Calculated properties

M06-SX run on Ga4SeS3 (space group Cm) finished: computed energy gap = 2.48 eV
DD-r2SCANH run on SrO2 (space group Cmcm), using the CaO2 cell parameters finished: computed energy gap = 6.50 eV
PBEsol+DMFT run on CV2 (space group P-3m1), under uniaxial strain of +1% in the [0001] direction finished: computed energy gap = 0.00 eV [experimental value: unstrained VC0.5 (alloy, orthorhombic, Pbcn): band gap 0 eV (a metal, no gap)]
HSE06 run on Mg4LaY (space group F-43m), -1.5% biaxial strain in the (110) plane finished: computed energy gap = 0.00 eV
PBEsol run on RuAuZn2 (space group Fm-3m), using the RuCuZn2 cell parameters finished: computed energy gap = 0.00 eV
LDA+U run on Cd2MnI5Cl (space group Cm), +3% strain along the [100] axis, no transverse cell relaxation finished: computed energy gap = 1.89 eV
r2SCAN+rVV10 run on VNi (space group P2/m) finished: computed energy gap = 0.00 eV
DD-r2SCANH run on ZnBiS2I (space group C2/m) finished: computed energy gap = 2.74 eV
PBEsol run on pyrochlore Ca2Ta2O7, -4.5% strain along the [111] axis, no transverse cell relaxation finished: computed energy gap = 2.33 eV
HLE17 run on Al2B6N5P3 (space group P3m1) finished: computed energy gap = 1.08 eV
HSE06 run on HfCoZn (space group Cmcm), under uniaxial strain of -0.75% in the [100] direction finished: computed energy gap = 0.00 eV
HSE06 run on PbLa2TiO6 (space group R-3) finished: computed energy gap = 3.15 eV
evGW0@r2SCAN run on TiSiO4 (space group Cmmm), using the SnSiO4 cell parameters finished: computed energy gap = 3.07 eV
rSCAN run on Ru2CuAl3 (space group Cmmm) finished: computed energy gap = 0.00 eV
PBEsol+DMFT run on ZrTi3S8 (space group R-3m), external pressure of 3 GPa finished: computed energy gap = 0.00 eV
MN12-SX run on Cs2KOI (space group P4/mmm) (remark: doubtful: the run may have ended in a false, metastable or unconverged electronic or spin state) finished: computed energy gap = 0.91 eV
HSE06 run on Hf2Au3 (space group P4/nmm), on the lattice of Ti2Au3 finished: computed energy gap = 0.00 eV
WC run on trigonal BaSi2 (space group P-3m1), -0.75% biaxial strain in the (11-20) plane finished: computed energy gap = 0.00 eV [experimental value: unstrained BaSi2 (Pnma): band gap 1.3 eV]
HSE06 run on stannite Cu2CdSnSe4 (space group I-42m), biaxial ε_∥ = -3.6%, (100) plane finished: computed energy gap = 0.66 eV [experimental value: unstrained Cu2CdSnSe4 (stannite, I-42m): band gap 0.94 eV (300 K, direct, average or recommended value)]
PBE0 run on Ba2CN2BrI (space group Cm), at 3 GPa finished: computed energy gap = 5.69 eV
r2SCAN50 run on Cs2CaCdBi2 (space group P-4m2) finished: computed energy gap = 2.57 eV
r2SCAN0 run on TiSi2C3 (space group P3m1), external pressure of 5 GPa finished: computed energy gap = 2.83 eV
B3LYP+SOC run on Cd5ZnSe6 (space group P3m1) finished: computed energy gap = 1.61 eV
HSE12s run on L10 FePt (space group P4/mmm) finished: computed energy gap = 0.00 eV